According to MS1, a (100)-oriented surface of monoclinic NbPd [C2/m] (9.1 Å slab) (remark: doubtful: it includes the strain energy of another functional's geometry) has a surface energy per unit area of 1.99 J/m^2.
At the HSE12s level, a (100)-oriented surface of monoclinic PdAu2Sn6 [C2/m] (5.0 Å slab) (remark: doubtful: it includes the strain energy of another functional's geometry) shows a surface energy per unit area of 0.62 J/m^2.
At the HSE06 level, a (010)-oriented surface of monoclinic Ba2SrIn2As4 [C2/m] (4.3 Å slab) (remark: doubtful: it includes the strain energy of another functional's geometry) shows a surface energy per unit area of 0.60 J/m^2.
At the PBEsol level, a (100)-oriented surface of tetragonal Nd2Fe2O3Se2 [I4/mmm] (3.9 Å slab) shows a surface energy per unit area of 0.70 J/m^2.
According to PET-OMat-S (machine-learned potential), a (100)-oriented surface of orthorhombic CdHg2STe2 [Imm2] (11.2 Å slab) has a surface energy per unit area of 0.14 J/m^2.
According to vdW-DF2, a (110)-oriented surface of monoclinic AgGaOS [P21/c] (9.2 Å slab) (remark: doubtful: it includes the strain energy of another functional's geometry) has a surface energy per unit area of 0.34 J/m^2.
At the MACE-MPA-0 (machine-learned potential) level, the (001) surface of ReSeTe [F-43m] (5.1 Å film) shows a surface energy per unit area of 0.43 J/m^2.
At the LAK level, a (11-20)-oriented surface of hexagonal CsSnBi [P63mc] (9.2 Å slab) (remark: doubtful: it includes the strain energy of another functional's geometry) shows a surface energy per unit area of 0.29 J/m^2.
According to PBEsol, a (010)-oriented surface of orthorhombic VCr5 [Cmmm] (12.0 Å slab) has a surface energy per unit area of 3.56 J/m^2.
At the PBEsol level, a (100)-oriented surface of orthorhombic Ba3Sr2Ca [Cmmm] (6.6 Å slab) shows a surface energy per unit area of 0.37 J/m^2.
According to PET-MAD-S 1.6 (machine-learned potential), a (010)-oriented surface of monoclinic BiSb3Te6 [P21/m] (6.4 Å slab) has a surface energy per unit area of 0.30 J/m^2.
According to PET-MAD-S 1.6 (machine-learned potential), the (100) surface of SrCuSF [P4/nmm] (9.7 Å film) has a surface energy per unit area of 0.72 J/m^2.
According to optPBE-vdW, a (001)-oriented surface of monoclinic IrPTe [P21/c] (9.1 Å slab) has a surface energy per unit area of 1.06 J/m^2.
According to HSE06, the (110) surface of Rb4HfTe4 [I-42m] (5.2 Å film) has a surface energy per unit area of 0.19 J/m^2.
At the LDA level, the (110) surface of Ca2PtPd [Fm-3m] (9.7 Å film) (remark: doubtful: it includes the strain energy of another functional's geometry) shows a surface energy per unit area of 0.97 J/m^2.
According to PBEsol, the (110) surface of L10 FeNi [P4/mmm] (8.7 Å film) has a surface energy per unit area of 2.74 J/m^2.
At the HSE06 level, a (10-11)-oriented surface of rhombohedral AgSnBi [R-3m] (11.5 Å slab) (remark: doubtful: it includes the strain energy of another functional's geometry) shows a surface energy per unit area of 0.49 J/m^2.
According to PET-OMat-S (machine-learned potential), the (110) surface of IrNi4Zn5 [P4/mmm] (8.3 Å film) has a surface energy per unit area of 1.47 J/m^2.
At the PBEsol level, a (10-10)-oriented surface of trigonal ScHf2N3 [P-3m1] (8.2 Å slab) shows a surface energy per unit area of 3.33 J/m^2.
At the HSE06 level, a (100)-oriented surface of monoclinic Co5NiAl6 [P2/m] (12.0 Å slab) (remark: doubtful: it includes the strain energy of another functional's geometry) shows a surface energy per unit area of 2.27 J/m^2.
According to HSE06, the (010) surface of ZrTi5C6 [C2/m] (9.3 Å film) (remark: doubtful: it includes the strain energy of another functional's geometry) has a surface energy per unit area of 3.96 J/m^2.
At the LDA level, a (100)-oriented surface of monoclinic CsHSe [P21/m] (9.5 Å slab) (remark: doubtful: it includes the strain energy of another functional's geometry) shows a surface energy per unit area of 0.20 J/m^2.
At the r2SCAN level, a (10-10)-oriented surface of trigonal Hf2Ni4ZnAl [P-3m1] (3.5 Å slab) shows a surface energy per unit area of 2.67 J/m^2.
According to HSE06, the (0001) surface of AuAl [P63/mcm] (9.5 Å film) (remark: doubtful: it includes the strain energy of another functional's geometry) has a surface energy per unit area of 0.99 J/m^2.
According to BLYP, the (001) surface of IrAsTe [P213] (15.4 Å film) (remark: doubtful: it includes the strain energy of another functional's geometry) has a surface energy per unit area of 0.81 J/m^2.
According to PET-MAD-S 1.6+D3(BJ) (machine-learned potential), a (100)-oriented surface of tetragonal HfSe [I41md] (5.3 Å slab) has a surface energy per unit area of 1.71 J/m^2.
At the PBEsol level, the (11-20) surface of FePt2Au [R-3m] (8.3 Å film) shows a surface energy per unit area of 2.04 J/m^2.
At the HSE06 level, a (11-20)-oriented surface of rhombohedral InGaNAs [R3m] (7.4 Å slab) (remark: doubtful: it includes the strain energy of another functional's geometry) shows a surface energy per unit area of 0.18 J/m^2.
At the HSE06 level, the (010) surface of Cr4N [Fdd2] (9.2 Å film) (remark: doubtful: it includes the strain energy of another functional's geometry) shows a surface energy per unit area of 2.67 J/m^2.
At the Tersoff (force field) level, a (010)-oriented surface of orthorhombic silicon carbide [Amm2] (12.6 Å slab) (remark: doubtful: the reference from which the result counts may be unsound) shows a surface energy per unit area of 0.66 J/m^2. Experiment gives SiC (phase not stated) a mean surface energy of 2.8 J/m² (ceramic).
According to PBEsol+D3(BJ), the (10-10) surface of CsMgBr3 [P63/mmc] (6.5 Å film) has a surface energy per unit area of 0.27 J/m^2.
According to vdW-DF-cx, a (0001)-oriented surface of hexagonal Ti4Co3 [P63/m] (10.5 Å slab) (remark: doubtful: it includes the strain energy of another functional's geometry) has a surface energy per unit area of 2.64 J/m^2.